Computed values

Within r²SCAN on r²SCAN+rVV10 geometries, intact adsorbed W(NtBu)2(NMe2)2 on clean Ir(111) surface (at a coverage of 0.63/nm²) is found to have a WF after adsorption of 3.91 eV.
The adsorbed product of the step AlMe2* → AlMe* + Me* (earlier: AlMe3 monomer dissociates at its bond to Me) on pristine TiN (100) facet (at a coverage of 0.86/nm²) was studied in r²SCAN on r²SCAN+rVV10 geometries (remark: the program warned about the relaxation's electronic state; the product may have lower forms), where its WF after adsorption equals 3.80 eV.
Within r²SCAN on r²SCAN+rVV10 geometries, reacted WF6 (split into F4W (on Ta) and 2 × F (on Ta)) on clean Ta(110) surface (at a coverage of 0.81/nm²) (remark: other products may be lower) is found to have a WF after adsorption of 4.78 eV.
The adsorbed product of the step C5H5* → C5H4* + H* (earlier: Cp is adsorbed alone) on bare W(110) (coverage 0.88 per nm²) was studied in r²SCAN on r²SCAN+rVV10 geometries (remark: the product may have lower forms), where its WF after adsorption equals 4.34 eV.
Intact adsorbed HCOOH on clean Pd(111) surface (at a coverage of 0.95/nm²) was studied in r²SCAN on r²SCAN+rVV10 geometries, where its WF after adsorption equals 4.75 eV.
The adsorbed product of the step W(CO)5* → W(CO)4* + CO* (earlier: W(CO)6 dissociates at its bond to CO) on clean Al(111) surface (at a coverage of 0.91/nm²) was studied in r²SCAN on r²SCAN+rVV10 geometries (remark: the product may have lower forms), where its WF after adsorption equals 4.95 eV.
Within r²SCAN on r²SCAN+rVV10 geometries, intact adsorbed SiF2 on pristine (010) facet of Pnma NiSi (smallest lattice constant b) (at a coverage of 0.89/nm²) (remark: the thin slab distorts; the surface is metastable, as it has a lower form; at best metastable, as a reacted form is lower) is found to have a WF after adsorption of 5.15 eV.
Within r²SCAN on r²SCAN+rVV10 geometries, intact adsorbed WOCl4 on clean Mo(110) surface (at a coverage of 0.89/nm²) (remark: partly dissociated, with a bond stretched by over 18%; at best metastable, as a reacted form is lower) is found to have a WF after adsorption of 5.15 eV.
The adsorbed product of the step Pt(MeCp)Me3 → Pt(MeCp)Me2* + Me* on clean Cu(111) surface (at a coverage of 1.14/nm²) was studied in r²SCAN on r²SCAN+rVV10 geometries (remark: the product may have lower forms), where its WF after adsorption equals 3.42 eV.
Within r²SCAN on r²SCAN+rVV10 geometries, intact adsorbed trisilylamine on clean Co(0001) surface (at a coverage of 1.19/nm²) (remark: at best metastable, as a reacted form is lower) is found to have a WF after adsorption of 4.42 eV.
Intact adsorbed EtOH on bare Pt(111) (coverage 0.94 per nm²) was studied in r²SCAN on r²SCAN+rVV10 geometries, where its WF after adsorption equals 4.91 eV.